According to OFR2, hexagonal InCdSb (P63mc, #186) has a volume of 27.0 Å³/atom.

According to DFT-LDA, Sn3Ge3Se2Te4 (Cm) (remark: doubtful: the cell's symmetry or starting geometry may have kept it from a lower structure) has an electron effective mass of 0.24 m_e.

According to rVV10, BaBi2O4 (C2/m) (at 3 GPa) (remark: without LO-TO splitting) has a highest zone-center phonon of 618 cm-1.

According to HSE06 hybrid DFT, cubic HfMnAuRh (F-43m, #216) has a formation energy of -0.61 eV/atom.

According to MS1, cubic TiFe4Pd (F-43m, #216) (with the lattice vectors of ZrFe4Pd) (remark: doubtful) has a density of states within about 0.2 eV of the Fermi level of 0.655 states/eV per atom, a spin polarisation near the Fermi level of -53.93 % and a largest spin moment on one atom of 2.612 μB.

According to SevenNet-0 (machine-learned potential), orthorhombic CaLaAuCu (Amm2, #38) has a bulk modulus of 53 GPa.

According to r2SCAN meta-GGA, Sr2La2Ag2Se5S (C2/m) has a mean distance from Se to its 2 nearest neighbours of 2.911 Å and a mean distance from S to its 2 nearest neighbours of 2.602 Å.

At the MS-B86bl level, orthorhombic Ba2PbF6 (Immm, #71) (+0.8% (010) biaxial strain) shows an energy relative to the unstrained cell of 0.493 meV/atom and a mean in-plane stress, positive in tension of 0.753 GPa.

At the DFT-LDA level, PbCl2-type SrF2 shows a calculated band gap of 7.39 eV.

According to DFT (PBEsol), trigonal Ti6C (P-31m, #162) has a lowest optical phonon at the zone centre (negative if imaginary) of 125.0 cm⁻¹.

According to SG4, monoclinic LaLuTa2O8 (C2, #5) has a volume of 12.6 Å³/atom.

At the DFT-LDA level, monoclinic La2S3 (C2/m, #12) (remark: doubtful: it includes the strain energy of another functional's geometry) shows a formation energy of -2.14 eV/atom. Experiment gives La2S3 (phase not stated) a formation enthalpy of -306.8 kcal/mol (298 K).

At the r2SCAN meta-GGA level, monoclinic Cu2InGaO4 (C2/m, #12) shows a volume of 12.3 Å³/atom.

At the WC level, cubic BaSrPdAg (F-43m, #216) shows a lowest optical phonon at the zone centre (negative if imaginary) of 68.43 cm⁻¹.

At the HISS+SOC level, Mg2CuGaSe4 (I-42m) (+1.6% uniaxial strain along [110]) shows a calculated smallest direct gap of 2.582 eV.

According to DFT (PBEsol), tetragonal WPt2 (I4/mmm, #139) (remark: doubtful: the cell is unstable against strain in DFT) has an elastic constant C11 of 310.9 GPa, an elastic constant C12 of 384.3 GPa, an elastic constant C13 of 211.6 GPa, an elastic constant C33 of 620.3 GPa and an elastic constant C44 of 121.8 GPa.